Simulation summary

Formula  Space group  Theory  Result
mercury beryllium telluride Hg$_{2}$BeTe$_{3}$  Cc  r2SCANh  formation energy -0.31 eV per atom
Fe-Ir compound Fe$_{3}$Ir$_{5}$  Cmmm  r2SCAN  shear modulus 140 GPa; Young's modulus 360 GPa
PtSbTe  P2$_{1}$3  rev-vdW-DF2  volume 24.1 Å³ per atom
calcium gadolinium oxide CaGdO$_{2}$  R$\bar{3}$m  r2SCAN  density 6.75 g/cm³; energy above competing phases 111 meV/atom; cohesive energy 6.00 eV/atom; states at Fermi level 0.29 per eV per atom